First-principles data

| crystal | symmetry | case | theory | remark | result |
|---|---|---|---|---|---|
| GaAlLi2Se4 | #82 | - | r²SCAN | - | directionally averaged hole effective mass (harmonic mean) 0.557 m_0 |
| AsP3 | P-3m1 | - | rVV10 | - | calculated energy band gap 0.00 eV |
| Al4BAs5 | #160 | - | HSE06 | - | ΔE_f -0.38 eV/atom |
| FeAlO4 | P21/c | - | CHGNet 0.3.0 (machine-learned potential) | not the ground state | shear modulus (VRH average) 52.98 GPa; VRH Young's modulus 140.3 GPa; Voigt-Reuss-Hill Poisson ratio ν_VRH 0.324; v_L (polycrystal) 6.984 km s⁻¹; aggregate shear-wave velocity V_S 3.561 km s⁻¹; Debye temperature derived from elastic moduli 556.5 K |
| W2Nb3 | #69 | - | r²SCAN | - | volume per atom 17.0 Å^3/atom |
| TiZrSnC | P63mc | on the lattice of ScZrSnC | SOGGA | - | DOS near E_F (about ±0.2 eV) 0.482 states/eV per atom |
| tungsten dinitride | #181 | - | r²SCAN | - | relative permittivity ε_r (electronic contribution, averaged over directions) 9.008; long-wavelength index of refraction (isotropic average) 3.001 |
| Sn3HgPb2Se6 | #12 | - | HSE06 | - | calculated direct gap E_g,dir 0.712 eV |
| SrBaN2Cl | #2 | - | r²SCAN | - | density 4.412 g/cm³; avg. NN distance r_NN 2.118 Å; a-axis lattice constant 4.209 Å; lattice constant b 7.007 Å; cell parameter along the c axis 7.806 Å; mean Sr–neighbor distance (5 nearest neighbors) 2.670 Å |
| VTa2C3 | #123 | - | r²SCAN+SOC | - | DOS near E_F (about ±0.4 eV) 0.421 states/eV per atom |
| Sc3C2 | #164 | at 15 GPa | r²SCAN | - | a-axis lattice constant 3.386 Å; cell parameter along the c axis 6.688 Å; density 3.972 g/cm³; avg. NN distance r_NN 2.208 Å; minimum distance from Sc to its nearest neighbors 2.160 Å; longest Sc–neighbour distance in the first coordination sphere 2.400 Å |
| Ni6Ge2Si | #189 | +2% biaxial strain in the (0001) plane | HISS | - | calculated energy band gap 0.00 eV |
| Au3Cu5 | Cmmm | -2.4% biaxial strain in the (001) plane | HISS+SOC | - | volume per atom 13.8 Å^3/atom |
| PbAg2Se2O8 | #166 | - | GGA-PBEsol | without LO-TO splitting | highest-frequency Γ mode without LO–TO splitting 820 cm⁻¹ |
| CaMgTe2 | #123 | - | LDA | - | minimum optical phonon frequency ω_min at the Γ point (imaginary modes negative) 40.85 cm⁻¹ |
| Cu3Au-type PtMn3 | - | +1.2% uniaxial strain along [110] | PBEsol+DMFT | - | maximum long-time d-shell magnetic moment in the paramagnetic phase 3.776 μB; largest instantaneous d-electron local moment 3.893 μB |
| AlGaIn2Se4 | #5 | +3% biaxial strain in the (001) plane | r²SCAN | - | total energy per atom referenced to zero strain 3.261 meV/atom; average in-plane stress (tensile positive) 0.019 GPa |
| BiZr2AsSe2 | #8 | - | LDA | - | DOS near E_F (about ±0.4 eV) 0.202 states/eV per atom; energy of mixing ΔE_mix (reference states: ZrAsSe and ZrBiSe, both in space group Immm) -10.42 meV/atom |
| Cs2Rb2TlBr5 | C2 | - | GGA-PBEsol | - | relative permittivity ε_r (electronic contribution, averaged over directions) 2.986; long-wavelength index of refraction (isotropic average) 1.728 |
| Cu5Ag | #123 | - | r²SCAN+SOC | - | ΔE_f 0.06 eV/atom |
| Cu3Ca2 | #71 | - | GGA-PBEsol | - | volume per atom 19.2 Å^3/atom |
| Sr2SH2 | #139 | - | GGA-PBEsol | doubtful | directionally averaged hole effective mass (harmonic mean) 1.274 m_0 |
| cristobalite-type PNO | #24 | - | r²SCAN | - | calculated energy band gap 5.81 eV |
| Zn3Cd2Se5 | #160 | - | GGA-PBEsol | doubtful | total (electronic + ionic) dielectric constant 10.9 |
| β-germanium nitride | - | +2.4% shear strain between [1-100] and [11-20] | r²SCAN | - | avg. NN distance r_NN 1.834 Å; minimum distance from Ge to its nearest neighbors 1.830 Å; longest Ge–neighbour distance in the first coordination sphere 1.849 Å |
| ZnBeTe2 | #156 | - | r²SCAN | - | mean κ_lat (T = 300 K) 20.51 W/m·K; basal-plane (⊥ c) lattice thermal conductivity at T = 300 K 22.16 W/m·K; c-axis component of the lattice thermal conductivity tensor at 300 K 17.21 W/m·K; average κ_L at 300 K (isotopically pure) 22.33 W/m·K |
| In2Te | #12 | -3% biaxial strain in the (001) plane | r²SCAN | without LO-TO splitting | highest-frequency Γ mode without LO–TO splitting 131 cm⁻¹ |
| AlNbTiN | #187 | - | GGA-PBEsol | - | K_0 181 GPa |
| VLiTe2 | #194 | -1% biaxial strain in the (0001) plane | BEEF-vdW | doubtful: the result may have an error that comes from the set-up or the analysis; without LO-TO splitting | highest-frequency Γ mode without LO–TO splitting 293 cm⁻¹ |
| GaScMgS4 | #74 | - | LDA | doubtful: the gap is so narrow that the bands may be inverted | CBM effective mass 0.16 m_0 |
| Ni2PdSn | P63/mmc | - | LDA | - | ΔE_f -0.19 eV/atom |
| GaAuNi2 | #65 | - | PET-OMat-S (machine-learned potential) | - | volume per atom 13.4 Å^3/atom |